DFT results

dissociative electron ionisation of an isolated PtO(OH) molecule into Pt(OH)⁺, atomic oxygen and 2 outgoing electrons by CCSD(T)//ωB97X-D3(BJ) (remark: not checked against measurements; a large triples correction; spin-contaminated) => thermochemical threshold E_th(0 K) 13.76 eV
gaseous Ir(iPr-amd)(CO), name: carbonyl(N,N'-diisopropylacetamidinato)iridium by ωB97X-D3(BJ) => shortest center-to-ligand Ir-N distance 1.980 Å, maximum centre-to-ligand Ir–N distance 2.106 Å, Ir(center)–C(ligand) distance 1.826 Å, minimum C-Ir-N angle 102 °, ∠(C–Ir–N)_max 166 °, angle between two Ir–N bonds 64 °
amorphous InGaZnO4 (cooled at 270 K/ps), Zn atom (bonded to 5 O; to 4 O without the defect; 3.70 Å from the defect) at an O vacancy (charge +2; the missing O was bonded to 1 In, 1 Ga and 2 Zn; nearest metals Zn at 1.6 Å, In at 2.3 Å, Zn at 2.3 Å, Ga at 2.7 Å and In at 3.4 Å) by HSE06 on r²SCAN geometries (remark: such values missed their lab check; a learned potential made the glass) => C_Q (e²qQ/h) of ⁶⁷Zn -35.0 MHz
an adlayer of NO on Mo(321), 1.11 nm² cell by optB88-vdW//rev-vdW-DF2 (remark: at best metastable in rev-vdW-DF2) => average binding energy per adsorbate at 0.9 per nm², with negative meaning bound -3.59 eV, average binding energy per adsorbate at 3.6 per nm², with negative meaning bound -3.68 eV
monoclinic (P21/c) HfO2 with N on 3.12% of the anion sites and compensating vacancies on 1.56% of the O sites, clamped to the polar phase's (111) plane at 0% biaxial strain, in its own lowest orientation, Hf32O61N2 cell by r²SCAN+rVV10 (remark: the monoclinic phase is strongly distorted) => average Z*_Born(Hf) 5.16 e, average Z*_Born(N) -3.09 e, average Z*_Born(O) -2.61 e
hexagonal Os (space group P6₃/mmc), isolated [0001] wire in vacuum, 1.5 nm in diameter,, temperature 300 K, axial current flow, 54 atoms in the 1D unit cell by PBEsol on rescaled r²SCAN geometries (remark: not checked against measurements; functionals differ widely on its moments; the k-mesh may miscount a channel) => G_ball (ΔE_F = -0.2 eV) 23.8 G₀, G_ball (ΔE_F = -0.1 eV) 24.8 G₀, G_ball (ΔE_F = +0.1 eV) 23.0 G₀, G_ball (ΔE_F = +0.2 eV) 27.0 G₀
AlCl* → Al* + Cl* on Ir(111) by rev-vdW-DF2 (remark: this method missed its lab check) => forward barrier E_a,fwd, referenced to the adsorbed reactant 1.25 eV, transition-state level on the energy profile, with the gas-phase reactant as zero -2.31 eV
single Ru adatom at a type-A step edge (square microfacet) of Rh(111) by transition-state theory on RPBE with PBEsol's prefactor (remark: the same calculation in r2SCAN+rVV10 missed its lab check on barriers; functionals disagree on its spin) => step-edge diffusion hop rate per path along the lower side of the step at 25 °C 2.5 s⁻¹, step-edge diffusion hop rate per path along the lower side of the step at 100 °C 770 s⁻¹, step-edge diffusion hop rate per path along the lower side of the step at 250 °C 520000 s⁻¹, step-edge diffusion hop rate per path along the lower side of the step at 400 °C 1.9e+07 s⁻¹
gas-phase reaction Ga(iPr)3 → Ga(iPr)2 + iPr by a collision-limit estimate on ωB97M-V//PBE0-D3(BJ) (remark: not checked against measurements) => upper limit of log10 k∞ (k∞ in s⁻¹) at 200 °C -9.2, upper limit of log10 k∞ (k∞ in s⁻¹) at 300 °C -4.0, upper limit of log10 k∞ (k∞ in s⁻¹) at 400 °C -0.3
bare TiN(100), reaction Mo(NtBu)2(NMe2)2 → Mo(NtBu)2(NMe2)* + NMe2* (Mo(NtBu)2(NMe2)2 = bis(tert-butylimido)bis(dimethylamido)molybdenum), 1.78 nm² cell by r²SCAN+rVV10 (remark: not checked against measurements) => E(adsorbed products) − E(separated reactants) -4.17 eV
diamond-cubic Ge (space group Fd-3m), B on Ge's site next to Sn on Ge's site, at the measured lattice, charge -1, C3v symmetry, local vibrational mode: the 2nd highest of 2, mainly a stretch of Sn-B by DFT-r2SCAN => fractional contribution of the defect's boron atom to the kinetic energy of the mode 0.95, kinetic energy fraction of the mode localized on a Sn neighbor at 2.30 Å from the defect B 0.03, angle of the mode eigenvector to a ⟨111⟩ axis at the defect's boron atom 0 °
amorphous SiO2 with 4.1 OH per nm², reaction [C6H4N3]* + Mo(CO)6 → [C6H4N3]Mo(CO)5* + CO at a full inhibitor layer of benzotriazole (bound by benzotriazole + OH* → C6H4N3* + H2O; 2.1 per nm²), less one molecule per cell,, 1.45 nm² cell by r²SCAN+rVV10 (remark: not checked against measurements; one patch of a glass that a learned potential made; the reference layer relaxed to a lower form; the slab has a lower form) => E(adsorbed products) − E(separated reactants) 0.26 eV, ΔE_rxn (separated reactants → separated products) 0.48 eV